Calculated properties

Calculations on NiCl adsorbed on the Si-terminated NiSi2(111) surface pre-covered by 7.8 H nm⁻² (in-plane cell area 1.15 nm²) with rev-vdW-DF2 (remark: an adsorbed state may be short-lived) yield a d(Ni_ads–Si_surf), shortest of 2.19 angstrom, a shortest adsorbate-surface Ni-Ni bond length of 2.55 angstrom and an intra-adsorbate Ni–Cl bond length of 2.17 angstrom.
Calculations on a C atom (bonded to 3 Si at 1.78 to 1.80 Å; 3.3 Å from the defect's centre; 1.2 Å into the 4H-SiC from the interface) at interstitial C (charge 0; 1.1 Å into the amorphous SiO2 from the interface) in a stack of SiO2 on 4H-SiC(1-100) with PBEsol ΔSCF on HSE06 geometries (remark: atoms' shifts narrowly missed their lab check; one small model of the interface) yield a XPS binding-energy shift of C 1s from the same atom's defect-free value of -3.03 eV, a C 1s ΔBE, initial-state part (with defect minus without, same atom) of -2.60 eV and a final-state term of ΔE_B(C 1s) relative to the same atom in the defect-free model of -0.43 eV.